- CoNi3B2 in Fmm2, #42: DFT (PBEsol) (remark: doubtful: it includes the strain energy of another functional's geometry) formation energy -0.34 eV per atom
- Li6SbBi in R-3m, #166, ε_biax = -0.5% in the (0001) plane: r2SCAN meta-GGA volume 17.9 Å^3/atom
- KLaO2 in R-3m, +1.2% biaxial strain in the (10-10) plane: DFT-LDA (10-10) out-of-plane strain -0.707 %
- ZnSn3O4 in P4mm, #99: rev-vdW-DF2 orientationally averaged effective hole mass (harmonic average) 0.902 m_e